Simulation summary

| compound | case | functional | remark | soft-mode frequency (E ∥ a) [cm-1] | soft phonon frequency for polarization along b [cm-1] | soft phonon frequency for polarization along c [cm-1] | soft-mode share of the a-axis lattice permittivity | soft-mode fraction of the ionic dielectric constant along b | relative weight of the soft mode in the phonon part of the permittivity (E ∥ c) |
|---|---|---|---|---|---|---|---|---|---|
| perovskite phase of KTaO$_{3}$ | (001) film at 0% biaxial strain, space group Pm-3m, pseudocubic axes a ≤ b | PBEsol | the same calculation in r2SCAN+rVV10 missed its lab check; r2SCAN+rVV10 missed a lab check of how strain shifts anatase's soft mode; the soft mode is very sensitive to the pseudopotentials | 72 | 72 | 74 | 0.97 | 0.97 | 0.97 |